{"formula": "In₄As₂PSb", "sg": "#82", "case": "+1% biaxial strain in the (001) plane", "xc": "PET-MAD-S 1.6 (machine-learned potential)", "remark": "without LO-TO splitting", "ω_max(Γ) [cm⁻¹]": 288}